Sr2GeSe4 (space group Ama2) by GGA-PBEsol → magnetic moment per atom 0.00 μB/atom
Al3Ir4Mg (space group I4/mmm) by r²SCAN → plasma energy ħω_p (r2SCAN) 6.03 eV, ρ(300 K) for 8 nm × 8 nm wire from r2SCAN 15.2 uOhm cm, Ziman resistivity ρ_e-ph at T = 77 K 0.22 uOhm cm, temperature coefficient of resistivity (TCR) due to electron-phonon scattering at 300 K, calculated with r2SCAN 0.39 % per K, Drude mean free time of electrons at 300 K from the r2SCAN functional 84.6 fs, ratio of the largest to the smallest principal resistivity calculated with r2SCAN 1.04
AuI2Br (space group P4_12_12) by r²SCAN+rVV10 → electric field gradient V_zz at the I site 97.00 10²¹ V/m², iodine quadrupole asymmetry parameter 0.37, highest ¹²⁷I nuclear quadrupole resonance (NQR) frequency 472.1 MHz
ThGeMoO7 (space group R3m) by r²SCAN → ε_s 6.3
MgNa12Te3F8 (space group I-43m) by r²SCAN → enthalpy of formation -2.33 eV atom⁻¹
CaTe3 (space group Im-3m), wavelength: 633, thickness: 10 by GGA-PBEsol → minimum plasma energy over polarizations 7.33 eV, optical transmission window width above the lowest-energy plasmon 0.00 eV, reflectance R at λ = 633 nm 93 %, plasmonic figure of merit −ε′/ε″ at 633 nm 8.28, CIELAB lightness 92, a* (+ red, − green) -4
Cs2NaAl3F12 (space group R-3m) by r²SCAN+rVV10 → theoretical electronic band gap 8.17 eV
PdTa5Hf2 (space group P4/mmm) by PBEsol with the coupling to phonons → Sommerfeld constant γ 32.90 mJ/(mol K²)
V2Ta2SrO11 (space group Cm) by r²SCAN → magnetic moment per atom 0.00 μB/atom
CaGa2As2 (space group R-3m), temperature: 300, grain: 50 by Boltzmann equation in PET-MAD, on a structure that the potential relaxed and DFT didn't → relative coherence contribution to the lattice thermal conductivity at 300 K (BTE, machine-learned potential) 2 %, four-phonon scattering rate normalized to the total rate for heat-carrying phonons at 300 K (BTE with MLP force constants) 7 %, Λ at κ_cum/κ_L = 0.5 (MLP-based phonon BTE, 300 K) 26.8 nm, mean phonon thermal conductivity κ_ph at 300 K and 50 nm grain size from the Boltzmann transport equation with a machine-learned interatomic potential 4.31 W m⁻¹ K⁻¹
CaI3SCN (space group P2_1) by r²SCAN+rVV10 → density 3.50 g/cm^3, E_hull (compound itself excluded from the hull) 181 meV per atom, cohesion energy 3.78 eV atom⁻¹
VZnKO4 (space group Cc) by G₀W₀@r²SCAN → lowest direct E_g^QP (G0W0 from r2SCAN) 6.12 eV, offset of the smallest direct gap above the band gap in G0W0 starting from r2SCAN 0.07 eV
HgPSeS2 (space group P-1) by r²SCAN, averaged at 300 K → ⟨m_h*⟩ 0.87 m₀
TlK3F4 (space group R3m), carriers: electrons by PBEsol, with the gap widened to HSE06's → electronic part of the relative permittivity after widening the bandgap to that of HSE06 2.4, static dielectric constant with the band gap corrected to the HSE06 value 14.6
B2O3 (space group P4_12_12) by r²SCAN+rVV10 → mean refractive index change per unit pressure 11.67 10⁻³ per GPa, maximum acousto-optical figure of merit n⁶p²/(ρv³) for longitudinal sound waves 6.92 10⁻¹⁵ s³/kg, largest Brillouin scattering figure of merit n⁷p²/ρv 207.3 10⁻⁹ m² s/kg
alpha-Ti4Bi2O11 by r²SCAN → high-frequency dielectric constant 6.03, lowest optical phonon frequency ω_opt(Γ) 45 cm-1, frequency of the highest optical mode at the Γ point (LO–TO splitting included) 957 cm-1, mean polar phonon frequency 101 cm-1